| crystal | space group | system | experiment | functional | remark | ionization energy [eV] |
|---|---|---|---|---|---|---|
| (1 0 0)-oriented HfNF surface | #31 | slab thickness = 5.0 Å | - | HSEsol | - | 6.66 |
| Mo3S4Te2 | - | neutral Mo vacancy (next to 3 S and 3 Te) in a sheet, 27-atom cell | - | HSE06 | doubtful | 4.67 |
| WMoSTe3 | #26 | sheet, 2 monolayers | - | LDA | doubtful | 4.50 |
| SnGe3 | C2/m | (001) surface, 7.2 Å film, hydrogen-capped | - | PBEsol | - | 4.85 |
| (0 1 0)-oriented SnGeO4 surface | #65 | slab thickness = 13.1 Å | - | r2SCAN | - | 7.78 |
| (10-10)-oriented Al6SbP2As3 surface | #157 | slab thickness = 18.1 Å | - | HSE06@PBE | - | 5.67 |
| InSbSeTe2 | #160 | sheet, number of layers: 1 | - | r2SCAN+D3(BJ) | doubtful | 5.60 |
| (1 0 0)-oriented Si2CN4 surface | #41 | slab thickness = 11.0 Å | - | LDA | - | 6.83 |
| (1 1 0)-oriented zinc blende AlN surface | - | slab thickness = 4.6 Å | AlN (P63mc): ionisation energy 9.5 eV (air-exposed epitaxial film, unchanged after sputter and anneal, synchrotron ARUPS) | HSE06@PBE | - | 6.10 |
| (0 0 1)-oriented monoclinic GaAlO3 surface | #12 | slab thickness = 11.0 Å | - | PBE | - | 6.76 |
| (0 1 0)-oriented TiSiN2O surface | #9 | slab thickness = 11.6 Å | - | TPSS | - | 5.16 |
| InAl2P3 | P3m1 | (11-20) surface, 4.0 Å film | - | PBEsol | - | 5.84 |